DFT results

Within ωB97X-D3(BJ), the ligand redistribution RuF5(g) + SiH2I2(g) → RuF4I(g) + SiH2FI(g) is found to have a Ru-I distance (new bond in the first product) of 2.48 Å, a Ru-I Mayer bond order (new bond in the first product) of 1.30, a Hirshfeld charge on the Ru in the first product of 0.82 e, a Si-F distance (new bond in the second product) of 1.60 Å, a Si-F Mayer bond order (new bond in the second product) of 1.11 and a Hirshfeld charge on the Si in the second product of 0.39 e.
The recoil ejection of GeCl from the surface of (2×1)-reconstructed Si<sub>0.5</sub>Ge<sub>0.5</sub>(100) surface with every dimer atom capped by a single Cl (recoil: 7.903 eV to whole GeCl, direction: outward normal, Ge-Si bonds to surface: 3, depth of group's Ge below highest atom: 2.09 Å, cell: 1.22 nm², temperature: 0 K, one trajectory) was studied in r2SCAN molecular dynamics, where its gain in potential energy (at 14.89 fs) equals 0.88 eV, its gain in potential energy (at 30.23 fs) equals 2.46 eV, its gain in potential energy (at 47.64 fs) equals 3.91 eV, its gain in potential energy (at 72.06 fs) equals 4.68 eV, its gain in potential energy (at 95.91 fs) equals 5.03 eV and its gain in potential energy (at 127.71 fs) equals 5.52 eV.
a single W adatom on Au(111) under 1.5% of biaxial tension was studied in transition-state theory on PBEsol with r2SCAN+rVV10's prefactor (remark: not checked against measurements; the adatom is metastable, as it's lower once it enters or rearranges the surface), where its rate per path of hopping in the easiest direction (25 °C) equals 1.1e+10 s⁻¹, its rate per path of hopping in the easiest direction (100 °C) equals 3.2e+10 s⁻¹ and its rate per path of hopping in the easiest direction (250 °C) equals 1.1e+11 s⁻¹.
Within RPBE, an isolated In adatom at the A step of stepped Rh(111) (square microfacet) (remark: the same calculation in r2SCAN+rVV10 missed its lab check on metal adatoms) is found to have an adsorption energy at the step's foot, from the free atom (negative if bound) of -3.636 eV.